First-principles data

1. Hf3Si2 (hafnium silicide) (space group No. 127): DFT (LDA) calculated band gap 0.0 eV
2. LaPt2B (lanthanum platinum boride) (space group No. 153), Ba at the La position (BaLa), substitution level 1/9: r²SCAN+SOC density of states within about 0.4 eV of the Fermi level 0.283 states/eV per atom
3. rock-salt lead selenide: r²SCAN+rVV10 lattice constant a 6.148 Å [experiment: a = 6.147 Å (300 K)]
4. CaRhGe2 (calcium rhodium germanide) (space group No. 12), neutral Ge antisite on the Rh site (GeRh), 32-atom simulation cell, with respect to the elemental phases: DFT-r2SCAN formation energy 1.1 eV